Q: What does SCAN+rVV10 give for trigonal AsBGa3N3 (P3m1, trigonal)?
A: The volume is 12.0 Å³ per atom.